Ga2Al3InN6 (No. 8), (001)-plane biaxial strain: +1.5% by DFT-PBEsol -> calculated Eg^dir 2.197 eV